LiGaSn₂N₄ in I-42m
functional: HSE06
net spin moment: 0.00 μB per atom

BaPbTi₂O₆ in Amm2
functional: r2SCANh
computed lowest direct bandgap: 3.76 eV
computed band gap with SOC: 3.52 eV
mass per unit volume: 7.01 g/cc
energy relative to competing phases: 8 meV atom⁻¹

Re₃CoOs in Amm2, gap: HSE06, wavelength: 365, period: 100, width: 30, height: 150
functional: r2SCAN, with independent particles
thin-film refractive index (n) at λ = 365 nm: 3.83
extinction coefficient k of the film at 365 nm: 3.71

YGeSbTe₄ in P2₁/m
functional: r²SCAN
cell volume per atom: 33.3 Å3/atom

HgS in C2/c, temperature: 900, bands: hse06, carriers: electrons, doping: 19
functional: AMSET without the carriers' screening of phonons (r2SCAN's bands fitted to HSE06's, with spin-orbit coupling)
Seebeck coefficient calculated with AMSET at 900 K and an electron concentration of 10¹⁹ cm⁻³: -464 μV K⁻¹
n-type PF_max at 900 K calculated with AMSET: 15.0 μW/(cm K²)
AMSET-calculated best-axis power factor (PF) at 900 K, maximized over electron concentration: 24.8 μW/(cm K²)
n-type power factor anisotropy at 900 K (AMSET, best-axis peak over worst-axis value at the same doping): 8.4
zT_max (n-type, 900 K, assumed κ_lat): 0.72

LuHfPt₂SnBi in P-4m2
functional: Meep, on r2SCAN with the gap of HSE06
ER of the wire-grid polarizer (WGP) at 365 nm: 42.2 dB
wire-grid polarizer transmittance at 365 nm: 62 %

MgNb2Co3Sb3 in Imm2, temperature: 600, bands: hse06, carriers: holes, doping: 19
functional: strained cells' levels (r2SCAN, without spin-orbit coupling)
deformation potential E_def of the valence band: 2.3 eV

Ca₇Si₁₆O₃₉ in R3
functional: PBEsol
cell volume per atom: 15.7 Å3/atom

CuCdZnAlTe₄ in I-4
functional: DD-r2SCANH with spin-orbit coupling
Eg^dir − Eg (DD-r2SCANH): 0.00 eV

Ca2InGa2Si3O12F in P21/m
functional: G0W0 with spin-orbit coupling
computed energy band gap: 6.74 eV

Cs₃Li₂ScF₈ in P-3m1
functional: HSE06
computed lowest direct bandgap: 8.00 eV

CsW₂(NO₂)F₁₄(1-10) in P-1
functional: r2SCAN+rVV10
specific surface energy: 0.14 J m⁻²

Mn₃Fe in Pm-3n
functional: r²SCAN
shear elastic modulus: 61 GPa
tensile modulus: 145 GPa

LiZnGaN2 in P-4m2
functional: HSE06
computed energy band gap: 2.16 eV

In₅Al₄P₉ in I-4m2
functional: r2SCAN+rVV10
mass per unit volume: 3.84 g/cc
energy relative to competing phases: 15 meV atom⁻¹
atomisation energy per atom: 3.85 eV per atom

Sc₄Te₃I₂ in P-3m1
functional: vdW-DF-cx
mass per unit volume: 5.48 g/cc
energy relative to competing phases: 34 meV atom⁻¹
electronic density of states at the Fermi level N(EF): 0.61 per eV per atom